{"compound": "Be8Ge8BiP15", "space_group": "P1", "system": "start: r²SCAN, carriers: holes", "method": "G0W0 from r2SCAN, with spin-orbit coupling where it matters, averaged at 300 K, over all directions", "direction-averaged hole mass from G0W0 [m_0]": 0.41}
{"compound": "Cs3BS3", "space_group": "R-3c, no. 167", "system": "start: r²SCAN, carriers: holes", "method": "G0W0 from r2SCAN, with spin-orbit coupling where it matters, averaged at 300 K", "direction-averaged hole mass from G0W0 [m_0]": 4.45}